Relaxed structures from a DFT study of the Ga vacancy at the Ga core of the perfect 60° dislocation in GaAs (F-43m)

They can include metastable forms and reference structures, such as a clean host or a free molecule. Learned potentials proposed many of the starting structures, and made any amorphous part.

The defect in the dipole's cell (As288Ga287, charge -3), relaxed in r2SCAN:
575
Lattice="18.9511 -19.7375 -0.8986 22.6495 19.7375 0.508 0 0 16.0337" pbc="T T T"
As 24.817 -0.44 -0.234
As 23.008 -3.728 0.003
Ga 18.352 -2.896 -0.015
Ga 25.305 -2.887 0.007
Ga 21.002 -9.513 0.119
As 20.866 -7.025 0.129
Ga 23.164 -6.209 0.114
As 16.113 -3.769 0.083
As 20.646 -16.845 0.205
Ga 23.03 -16.002 0.206
As 23.183 -13.549 0.223
Ga 18.603 -12.716 0.243
As 18.646 -10.271 0.239
As 25.599 -10.278 0.218
As 27.945 -6.931 0.2
Ga 16.305 -6.22 0.196
As 30.328 -3.442 0.188
Ga 16.131 -16.017 0.265
As 16.288 -13.571 0.323
Ga 25.542 -12.761 0.256
Ga 27.932 -9.456 0.272
Ga 30.278 -6.004 0.271
Ga 14.09 -9.487 0.377
As 14.032 -7.063 0.388
Ga 11.657 -3.024 0.413
As 11.144 -0.648 0.387
As 11.794 -10.287 0.515
Ga 32.862 -2.739 0.495
Ga 9.486 -6.372 0.621
As 7.168 -7.048 0.727
As 9.478 -3.989 0.745
As 40.426 -0.427 0.665
As 33.498 -0.318 0.738
Ga 35.912 0.454 0.695
As 36.464 2.872 0.839
Ga 5.175 -2.849 0.877
Ga 1.202 0.464 1.048
Ga 32.136 3.972 1.009
Ga 34.45 7.046 0.962
As 5.711 -0.436 1.072
Ga 8.142 0.331 1.068
As 8.824 2.744 1.137
As 29.899 3.114 1.146
As 32.133 6.361 1.063
As 11.313 6 1.25
Ga 27.56 7.078 1.241
Ga 29.819 10.282 1.166
Ga 11.357 3.448 1.266
Ga 13.645 6.922 1.326
As 13.653 9.445 1.274
As 27.523 9.499 1.259
Ga 15.994 10.273 1.348
Ga 25.333 13.597 1.342
Ga 25.44 3.742 1.41
As 18.403 6.154 1.406
As 25.311 6.19 1.352
Ga 20.707 6.985 1.402
As 20.667 9.448 1.376
Ga 22.972 10.288 1.352
As 23.027 12.744 1.382
As 16.058 12.763 1.354
Ga 18.418 13.564 1.398
As 25.505 16.048 1.421
As 14.452 -0.553 1.546
As 16.251 2.832 1.461
As 23.206 2.858 1.501
Ga 18.551 3.684 1.489
As 18.618 16.027 1.46
Ga 20.995 16.877 1.468
As 21.36 -0.45 1.745
Ga 16.681 0.38 1.665
Ga 23.613 0.413 1.727
As 28.27 -0.36 1.77
As 19.522 -3.735 2.018
Ga 21.796 -2.901 1.977
Ga 19.726 -6.203 2.129
As 26.596 -3.668 2.06
Ga 14.95 -2.944 2.068
Ga 28.935 -2.781 2.119
Ga 30.263 0.903 2.065
Ga 19.547 -16.001 2.221
Ga 22.054 -12.724 2.235
As 22.087 -10.266 2.215
Ga 24.419 -9.476 2.217
As 17.435 -7.024 2.222
As 24.381 -6.992 2.152
Ga 26.7 -6.156 2.182
As 17.204 -16.873 2.259
As 19.715 -13.551 2.257
Ga 15.196 -12.724 2.341
As 29.119 -10.324 2.294
Ga 17.519 -9.475 2.252
As 31.47 -6.89 2.307
As 15.216 -10.292 2.373
Ga 12.892 -6.273 2.408
As 12.761 -3.858 2.397
Ga 10.65 -9.522 2.541
Ga 33.843 -6.121 2.454
As 34.009 -3.635 2.506
As 10.625 -7.123 2.599
Ga 36.446 -2.855 2.571
As 36.968 -0.426 2.688
Ga 39.356 0.437 2.679
Ga 6.08 -6.204 2.755
Ga 8.469 -3.095 2.791
Ga 32.565 0.733 2.786
As 6.163 -3.774 2.855
Ga 35.466 3.795 2.863
As 35.547 6.216 2.945
As 2.271 -0.406 3.046
As 33.171 3.088 2.982
As 9.055 -0.728 3.096
Ga 4.654 0.445 3.076
As 5.207 2.866 3.105
Ga 7.656 3.621 3.139
Ga 30.998 7.118 3.09
As 30.969 9.52 3.149
Ga 28.756 3.906 3.168
As 7.762 6.108 3.161
As 28.716 6.315 3.229
Ga 10.136 6.885 3.236
As 12.671 2.699 3.309
As 24.111 9.461 3.348
Ga 12.48 10.313 3.26
Ga 26.394 10.311 3.28
As 26.428 12.747 3.329
Ga 13.158 0.226 3.431
As 26.593 2.914 3.421
Ga 14.987 3.634 3.422
As 14.877 6.122 3.354
As 21.879 6.161 3.411
Ga 17.202 6.968 3.397
Ga 24.157 7.01 3.361
As 17.178 9.447 3.361
Ga 19.505 10.269 3.38
As 19.569 12.735 3.399
Ga 21.899 13.574 3.396
Ga 24.435 16.902 3.441
As 19.762 2.854 3.518
Ga 22.034 3.702 3.49
As 22.097 16.03 3.462
As 17.9 -0.457 3.717
Ga 20.158 0.401 3.71
Ga 27.036 0.493 3.723
As 24.818 -0.44 3.777
As 23.012 -3.723 4.019
Ga 18.352 -2.9 4.005
Ga 25.312 -2.885 4.021
Ga 23.182 -6.197 4.148
As 16.111 -3.766 4.094
As 20.647 -16.85 4.22
Ga 23.033 -16.016 4.216
As 23.191 -13.557 4.246
As 25.607 -10.279 4.24
Ga 20.949 -9.468 4.232
As 20.875 -7.002 4.17
As 27.951 -6.928 4.215
Ga 16.296 -6.212 4.232
As 30.33 -3.44 4.198
Ga 16.131 -16.022 4.279
As 16.285 -13.573 4.338
Ga 25.555 -12.769 4.261
Ga 18.599 -12.732 4.277
As 18.632 -10.28 4.278
Ga 27.946 -9.452 4.28
Ga 30.286 -6.002 4.281
Ga 14.093 -9.486 4.397
As 14.027 -7.062 4.399
Ga 11.658 -3.025 4.423
As 11.147 -0.65 4.393
As 11.797 -10.286 4.522
Ga 32.865 -2.738 4.504
Ga 9.486 -6.371 4.631
As 7.168 -7.047 4.735
As 40.427 -0.427 4.675
As 33.498 -0.316 4.747
Ga 35.913 0.454 4.705
As 9.478 -3.988 4.753
As 36.464 2.874 4.849
Ga 5.174 -2.853 4.886
Ga 32.138 3.973 5.018
Ga 34.453 7.046 4.972
As 5.708 -0.44 5.083
Ga 8.136 0.328 5.078
Ga 1.203 0.458 5.058
As 8.827 2.739 5.148
As 32.135 6.362 5.071
As 29.9 3.116 5.155
Ga 27.56 7.079 5.25
Ga 29.818 10.283 5.175
Ga 11.36 3.445 5.275
As 11.318 5.997 5.26
Ga 13.649 6.92 5.335
As 13.659 9.444 5.285
As 27.523 9.5 5.268
Ga 25.439 3.743 5.419
As 18.403 6.153 5.415
As 25.311 6.191 5.361
Ga 20.707 6.985 5.41
As 20.667 9.448 5.385
Ga 15.998 10.273 5.358
Ga 22.971 10.287 5.36
As 23.027 12.744 5.39
As 16.06 12.763 5.364
Ga 18.419 13.564 5.407
Ga 25.333 13.596 5.35
As 25.504 16.047 5.43
As 16.251 2.832 5.468
As 23.206 2.859 5.51
Ga 18.552 3.684 5.498
As 18.619 16.028 5.469
Ga 20.996 16.876 5.477
As 14.453 -0.553 5.556
Ga 16.681 0.38 5.674
Ga 23.613 0.413 5.739
As 21.36 -0.45 5.756
As 28.27 -0.359 5.78
As 19.522 -3.734 6.036
Ga 21.796 -2.9 6
As 26.597 -3.666 6.073
Ga 14.951 -2.944 6.086
Ga 28.936 -2.78 6.13
Ga 30.263 0.905 6.071
Ga 19.548 -16 6.236
Ga 24.42 -9.473 6.24
As 17.436 -7.022 6.243
As 24.382 -6.989 6.177
Ga 19.727 -6.199 6.194
Ga 26.701 -6.154 6.198
As 17.205 -16.872 6.272
As 19.716 -13.55 6.282
Ga 22.055 -12.722 6.259
As 22.089 -10.263 6.253
As 29.119 -10.323 6.305
Ga 17.521 -9.472 6.315
As 31.47 -6.89 6.318
Ga 15.197 -12.724 6.364
As 15.218 -10.291 6.39
Ga 12.892 -6.273 6.425
As 12.76 -3.858 6.407
Ga 33.844 -6.121 6.463
As 34.009 -3.634 6.515
Ga 10.652 -9.522 6.551
As 10.625 -7.123 6.608
Ga 36.446 -2.854 6.58
As 36.969 -0.425 6.698
Ga 39.356 0.438 6.689
Ga 6.08 -6.204 6.765
Ga 8.469 -3.095 6.801
Ga 32.565 0.733 6.796
As 6.163 -3.774 6.865
Ga 35.466 3.796 6.875
As 33.172 3.088 6.99
As 35.547 6.216 6.955
As 9.056 -0.729 7.104
As 2.27 -0.406 7.058
Ga 4.654 0.446 7.086
As 5.207 2.867 7.119
Ga 7.656 3.622 7.146
Ga 30.999 7.119 7.098
Ga 28.756 3.908 7.176
As 7.761 6.109 7.173
As 28.717 6.316 7.236
Ga 10.135 6.885 7.242
As 30.97 9.52 7.156
As 12.671 2.698 7.319
Ga 12.48 10.314 7.267
Ga 26.394 10.311 7.288
As 26.428 12.747 7.338
Ga 13.158 0.226 7.441
As 26.594 2.915 7.429
Ga 14.988 3.633 7.431
As 14.878 6.121 7.364
As 21.88 6.163 7.419
Ga 17.202 6.967 7.406
Ga 24.158 7.011 7.369
As 17.178 9.447 7.371
As 24.111 9.462 7.357
Ga 19.505 10.269 7.39
As 19.569 12.735 7.408
Ga 21.899 13.574 7.405
As 19.763 2.857 7.527
Ga 22.035 3.704 7.499
As 22.097 16.031 7.471
Ga 24.435 16.902 7.451
As 17.898 -0.449 7.724
Ga 20.158 0.404 7.721
Ga 27.035 0.494 7.732
As 24.818 -0.438 7.786
As 23.009 -3.725 8.033
Ga 18.351 -2.889 8.024
Ga 25.307 -2.885 8.035
As 16.114 -3.768 8.105
As 20.646 -16.844 8.236
Ga 23.03 -16 8.226
As 20.867 -7.018 8.209
As 27.945 -6.928 8.23
Ga 23.165 -6.204 8.181
As 30.328 -3.44 8.208
Ga 16.132 -16.016 8.294
As 23.182 -13.546 8.271
Ga 25.541 -12.76 8.266
Ga 18.605 -12.713 8.312
As 18.651 -10.268 8.318
As 25.599 -10.276 8.26
Ga 21.009 -9.505 8.347
Ga 27.933 -9.454 8.287
Ga 16.306 -6.218 8.269
Ga 30.279 -6.003 8.291
As 16.289 -13.569 8.354
Ga 14.096 -9.486 8.419
As 14.032 -7.062 8.41
Ga 11.657 -3.024 8.433
As 11.146 -0.648 8.404
As 11.798 -10.286 8.531
Ga 32.863 -2.738 8.513
Ga 9.486 -6.372 8.64
As 7.168 -7.048 8.744
As 40.427 -0.426 8.685
Ga 35.912 0.455 8.715
As 9.478 -3.989 8.762
As 33.498 -0.317 8.756
Ga 5.175 -2.85 8.895
As 36.465 2.873 8.858
Ga 32.137 3.973 9.027
Ga 34.452 7.047 8.982
As 5.71 -0.436 9.093
Ga 8.141 0.331 9.086
Ga 1.202 0.466 9.069
As 32.134 6.362 9.079
As 8.824 2.743 9.158
As 29.899 3.115 9.162
Ga 29.819 10.283 9.183
Ga 11.357 3.448 9.283
As 11.313 5.999 9.27
Ga 13.645 6.921 9.343
Ga 27.561 7.08 9.258
As 13.653 9.444 9.294
As 27.524 9.501 9.276
Ga 25.44 3.746 9.427
As 18.403 6.154 9.424
As 25.312 6.193 9.369
Ga 20.707 6.986 9.42
As 20.668 9.449 9.394
Ga 15.994 10.273 9.366
Ga 22.972 10.288 9.369
As 23.027 12.745 9.399
As 16.058 12.763 9.373
Ga 18.418 13.564 9.415
Ga 25.333 13.597 9.359
As 25.504 16.047 9.439
As 16.251 2.833 9.479
As 23.207 2.863 9.518
Ga 18.552 3.685 9.507
As 18.618 16.028 9.477
Ga 20.995 16.877 9.485
As 14.453 -0.552 9.564
Ga 16.681 0.381 9.684
Ga 23.613 0.418 9.747
As 21.361 -0.444 9.763
As 28.269 -0.36 9.788
As 19.518 -3.73 10.038
Ga 21.789 -2.895 10.013
As 26.593 -3.671 10.081
Ga 14.953 -2.943 10.093
Ga 28.93 -2.783 10.138
Ga 30.262 0.903 10.077
Ga 19.546 -15.966 10.247
Ga 24.297 -9.514 10.228
As 24.363 -7.007 10.197
Ga 26.67 -6.164 10.206
As 17.209 -16.87 10.282
As 19.726 -13.527 10.309
Ga 22.049 -12.588 10.255
As 29.106 -10.321 10.316
As 17.462 -7.038 10.253
As 31.466 -6.891 10.327
Ga 19.768 -6.196 10.28
Ga 15.194 -12.717 10.378
As 15.233 -10.287 10.399
Ga 17.566 -9.507 10.413
Ga 12.893 -6.275 10.433
As 12.762 -3.859 10.415
As 21.97 -10.167 10.476
Ga 33.84 -6.121 10.472
As 34.007 -3.635 10.524
Ga 10.651 -9.523 10.558
As 10.625 -7.123 10.616
Ga 36.444 -2.854 10.588
As 36.968 -0.426 10.707
Ga 39.355 0.443 10.698
Ga 6.08 -6.204 10.773
Ga 8.469 -3.094 10.809
Ga 32.563 0.732 10.804
As 6.163 -3.774 10.873
Ga 35.465 3.796 10.884
As 33.17 3.087 10.999
As 35.546 6.215 10.963
As 9.055 -0.727 11.114
As 2.271 -0.404 11.066
Ga 4.653 0.454 11.095
As 5.202 2.875 11.129
Ga 30.999 7.119 11.107
Ga 7.649 3.632 11.155
Ga 28.757 3.908 11.185
As 7.749 6.117 11.183
As 28.717 6.316 11.245
As 30.97 9.52 11.164
As 12.669 2.701 11.327
Ga 10.123 6.888 11.25
Ga 12.469 10.312 11.277
Ga 26.395 10.312 11.297
As 26.428 12.747 11.346
Ga 13.158 0.229 11.448
As 26.594 2.917 11.437
Ga 14.986 3.635 11.439
As 14.875 6.123 11.372
As 21.88 6.164 11.428
Ga 17.201 6.968 11.414
Ga 24.158 7.012 11.378
As 17.176 9.447 11.379
As 24.112 9.462 11.365
Ga 19.504 10.269 11.398
As 19.569 12.736 11.416
Ga 21.899 13.574 11.413
As 19.763 2.859 11.535
Ga 22.035 3.705 11.507
As 22.097 16.031 11.479
Ga 24.435 16.904 11.459
As 17.898 -0.449 11.734
Ga 20.157 0.406 11.727
Ga 27.034 0.495 11.739
As 24.817 -0.438 11.792
As 23.009 -3.735 12.033
Ga 18.354 -2.891 12.022
Ga 25.299 -2.888 12.038
As 16.115 -3.769 12.111
As 20.647 -16.84 12.237
Ga 23.026 -15.975 12.232
As 20.86 -7.254 12.17
As 27.938 -6.932 12.231
Ga 16.312 -6.222 12.249
Ga 23.051 -6.228 12.161
As 30.325 -3.443 12.215
Ga 16.126 -16.013 12.297
As 23.165 -13.525 12.263
Ga 25.522 -12.745 12.277
Ga 18.573 -12.601 12.297
As 25.566 -10.264 12.256
As 18.9 -10.204 12.307
Ga 27.902 -9.46 12.296
Ga 30.271 -6.006 12.298
As 16.294 -13.575 12.357
Ga 14.093 -9.492 12.413
As 14.034 -7.064 12.416
Ga 11.659 -3.025 12.439
As 11.147 -0.649 12.411
As 11.795 -10.287 12.539
Ga 32.858 -2.74 12.521
Ga 9.486 -6.372 12.647
As 40.428 -0.426 12.691
Ga 35.907 0.453 12.722
As 7.168 -7.048 12.752
As 9.479 -3.989 12.77
As 33.494 -0.32 12.764
Ga 5.175 -2.849 12.903
As 36.461 2.869 12.866
Ga 32.136 3.972 13.035
Ga 34.451 7.045 12.989
As 5.708 -0.435 13.1
Ga 8.136 0.335 13.094
Ga 1.203 0.471 13.075
As 32.133 6.36 13.088
As 8.821 2.746 13.165
As 29.899 3.112 13.17
Ga 29.819 10.283 13.191
Ga 11.354 3.45 13.291
As 11.309 6.001 13.276
Ga 27.561 7.08 13.267
As 13.651 9.444 13.301
As 27.524 9.5 13.285
Ga 25.44 3.745 13.435
As 18.402 6.155 13.432
As 25.312 6.192 13.378
Ga 13.642 6.921 13.352
Ga 20.707 6.986 13.428
As 20.667 9.449 13.402
Ga 15.992 10.273 13.374
Ga 22.972 10.288 13.377
As 23.027 12.745 13.407
As 16.058 12.763 13.38
Ga 18.417 13.564 13.423
Ga 25.333 13.597 13.367
As 25.504 16.048 13.447
As 16.25 2.835 13.487
As 23.207 2.862 13.526
Ga 18.551 3.686 13.514
As 18.618 16.028 13.485
Ga 20.995 16.879 13.493
As 14.451 -0.551 13.572
Ga 16.68 0.383 13.691
As 21.36 -0.446 13.771
As 28.268 -0.362 13.795
Ga 23.612 0.416 13.752
As 21.967 -10.182 14.031
As 19.518 -3.74 14.044
Ga 21.786 -2.9 13.997
Ga 19.765 -6.22 14.071
As 26.592 -3.673 14.085
Ga 14.953 -2.943 14.094
Ga 28.929 -2.785 14.145
Ga 30.26 0.902 14.092
Ga 19.545 -15.97 14.245
Ga 17.548 -9.517 14.192
As 17.459 -7.042 14.245
As 24.361 -7.012 14.161
Ga 26.667 -6.167 14.206
As 17.208 -16.872 14.284
As 19.725 -13.532 14.266
Ga 22.049 -12.598 14.275
As 29.106 -10.322 14.316
Ga 24.294 -9.518 14.26
As 31.466 -6.891 14.332
Ga 15.191 -12.719 14.363
As 15.225 -10.291 14.402
Ga 12.893 -6.275 14.433
As 12.762 -3.858 14.423
Ga 33.84 -6.122 14.479
As 34.007 -3.635 14.531
Ga 10.651 -9.523 14.565
As 10.626 -7.124 14.624
Ga 36.444 -2.855 14.596
As 36.968 -0.427 14.713
Ga 39.355 0.442 14.704
Ga 6.08 -6.204 14.781
Ga 8.469 -3.094 14.816
Ga 32.563 0.732 14.813
As 6.163 -3.774 14.881
Ga 35.463 3.794 14.889
As 33.17 3.086 15.008
As 35.544 6.213 14.972
As 9.055 -0.728 15.118
As 2.271 -0.404 15.071
Ga 4.653 0.454 15.101
As 5.202 2.876 15.129
Ga 30.998 7.118 15.115
Ga 7.649 3.632 15.164
Ga 28.757 3.906 15.192
As 7.75 6.117 15.184
As 30.969 9.519 15.173
As 12.668 2.701 15.334
As 28.717 6.314 15.253
Ga 10.123 6.888 15.26
Ga 12.469 10.312 15.283
Ga 26.395 10.311 15.305
As 26.593 2.914 15.446
Ga 14.986 3.635 15.448
As 14.875 6.123 15.379
As 21.88 6.163 15.436
Ga 17.201 6.968 15.422
Ga 24.158 7.011 15.386
As 17.176 9.447 15.387
As 24.112 9.461 15.374
Ga 19.504 10.269 15.406
As 19.569 12.736 15.424
As 26.428 12.747 15.355
Ga 21.899 13.574 15.421
Ga 13.154 0.229 15.455
As 19.762 2.857 15.544
Ga 22.034 3.703 15.515
As 22.097 16.031 15.487
Ga 24.435 16.904 15.466
As 17.898 -0.452 15.742
Ga 20.157 0.403 15.733
Ga 27.034 0.492 15.747
